DFT results

compound & symmetry & system & method & remark & result \\
\hline
Tl-2212 (Ba$_2$CaCu$_2$Tl$_2$O$_8$) & - & under uniaxial strain of +2.4% in the [100] direction & WC & - & average DOS within approximately ±0.4 eV of the Fermi level 0.165 states/eV per atom \\
W4NbMo5 & P4/mmm & - & TPSS & doubtful & average DOS within approximately ±0.2 eV of the Fermi level 0.604 states/eV per atom \\
Ti$_3$Ru$_4$Ni$_2$Al$_3$ & P$\bar{3}$m1, No. 164 & ordered, space group P$\bar{3}$m1, 33% unlike pairs & OFR2 & - & net magnetization 0.08 μB/atom \\
Cd$_5$Mg$_3$S$_7$Te & Cm, No. 8 & - & SG4 & - & enthalpy of formation -0.79 eV atom⁻¹ \\
Fe$_2$Co$_2$Ga & R$\bar{3}$m, No. 166 & - & PET-OMat-S (machine-learned potential) & - & K$_0$ 165 GPa \\
CdZnTe$_2$ & P$\bar{4}$m2, No. 115 & under uniaxial strain of +2% in the [110] direction & r2SCAN & - & calculated electronic band gap 1.29 eV \\
Au$_2$CuAlTe$_4$ & Aem2, No. 39 & under 0.5 GPa & LAK & - & average DOS within approximately ±0.4 eV of the Fermi level 0.509 states/eV per atom \\
Mg$_3$Hg$_4$Se$_2$Te$_5$ & R3m, No. 160 & under 2 GPa & HSE06 & - & V/N 31.1 Å³/atom \\
Cd2Hg3Te5 & I-4m2 & - & PET-OMat-S+D3(BJ) (machine-learned potential) & - & Hill-averaged shear modulus G$_H$ 11.77 GPa; modulus of elasticity (Hill average) 32.11 GPa; elastic stiffness c11 59.83 GPa; elastic stiffness c12 23.27 GPa; elastic stiffness c13 35.05 GPa; elastic stiffness c33 47.11 GPa \\
Zr4NiGa & P4/mcc & at 12 GPa & SCAN+rVV10 & - & average DOS within approximately ±0.4 eV of the Fermi level 1.070 states/eV per atom \\
Hf2Ti2NbN5 & R-3m & -1.2% biaxial strain in the (0001) plane & HSE06 & - & average DOS within approximately ±0.2 eV of the Fermi level 0.274 states/eV per atom; energy difference ΔE with respect to the unstrained lattice 5.044 meV atom⁻¹; mean biaxial stress (tension positive) -6.447 GPa \\
NdCuSn$_3$ & I4mm, No. 107 & - & LDA+U & not the ground state; doubtful: the cell isn't fully relaxed & average DOS within approximately ±0.2 eV of the Fermi level 0.335 states/eV per atom; electron spin polarization in an energy window around E$_F$ 19.48 %; maximum site-projected spin moment 3.852 μB \\
beta-acetonitrile (C2H3N) & Cmc21 & at 2 GPa & G0W0+BSE & - & binding energy of the lowest zero-momentum exciton 3.180 eV; E$_{opt}$ (first bright exciton) 7.042 eV; n at 589 nm including e–h interaction 1.612 \\
CaTl$_2$Bi$_2$ & P6$_3$/mmc, No. 194 & - & WC & - & average DOS within approximately ±0.2 eV of the Fermi level 0.305 states/eV per atom \\
Ti3Mo5 & P4/mmm & - & optB88-vdW & - & average DOS within approximately ±0.2 eV of the Fermi level 1.019 states/eV per atom \\
B2 IrAl & - & under biaxial strain of +1.5% in the (111) plane, other dimensions fixed & r2SCAN & doubtful & avg. Fermi velocity v$_F$ 4.299 10⁵ m/s \\